Simulation summary

## GaTeF (Pm, monoclinic)
r²SCAN+rVV10 shifted to the HSE06 gap results
refractive index at long wavelengths: 2.47
electronic permittivity: 6.12
refractive index at 589 nm: 2.67
birefringence at long wavelengths: 0.452
birefringence at 589 nm: 0.589
Abbe number: 9.5